{"formula": "double perovskite Ba2MnWO6", "sg": "Fm-3m", "xc": "r²SCAN+U", "magnetic moment per atom [Bohr magnetons per atom]": 0.00}
{"formula": "Sc2Ti4O11", "sg": "Cc", "xc": "DFT (r2SCAN)", "magnetic moment per atom [Bohr magnetons per atom]": 0.00}
{"formula": "Cs2GeSbOS3I", "sg": "P21", "xc": "r²SCAN+rVV10", "magnetic moment per atom [Bohr magnetons per atom]": 0.00}
{"formula": "SrAl4SnTe8", "sg": "C2", "xc": "PBE0", "magnetic moment per atom [Bohr magnetons per atom]": 0.00}
{"formula": "Ru2OsAl6", "sg": "C222", "xc": "hybrid DFT (HSE06)", "magnetic moment per atom [Bohr magnetons per atom]": 0.00}
{"formula": "LuOBr", "sg": "R-3m", "xc": "r²SCAN+rVV10", "magnetic moment per atom [Bohr magnetons per atom]": 0.00}
{"formula": "GdB3O6", "sg": "C2/c", "xc": "DFT (r2SCAN)", "remark": "the magnetic order is undecided", "magnetic moment per atom [Bohr magnetons per atom]": 0.70}
{"formula": "Te2Se", "sg": "C2", "xc": "r²SCAN+D3", "magnetic moment per atom [Bohr magnetons per atom]": 0.00}
{"formula": "NbAl3B8", "sg": "P6/mmm", "xc": "DFT (r2SCAN)", "magnetic moment per atom [Bohr magnetons per atom]": 0.00}
{"formula": "In4GaN5", "sg": "Cmc21", "xc": "DFT (r2SCAN)", "magnetic moment per atom [Bohr magnetons per atom]": 0.00}
{"formula": "Li6MoNiAs4", "sg": "I222", "xc": "r²SCAN+rVV10", "magnetic moment per atom [Bohr magnetons per atom]": 0.00}
{"formula": "CsBaP", "sg": "Pnma", "xc": "r²SCAN+rVV10", "magnetic moment per atom [Bohr magnetons per atom]": 0.00}
{"formula": "InGa3N4", "sg": "I-42m", "xc": "hybrid DFT (HSE06)", "magnetic moment per atom [Bohr magnetons per atom]": 0.00}
{"formula": "Ca2NbMoO6", "sg": "P21/c", "xc": "r²SCAN+U", "magnetic moment per atom [Bohr magnetons per atom]": 0.00}
{"formula": "In3Al5O12", "sg": "Ia-3d", "xc": "DFT (r2SCAN)", "magnetic moment per atom [Bohr magnetons per atom]": 0.00}
{"formula": "Rb4FeCrO8", "sg": "P21/m", "xc": "r²SCANh", "remark": "the magnetic order is undecided", "magnetic moment per atom [Bohr magnetons per atom]": 0.14}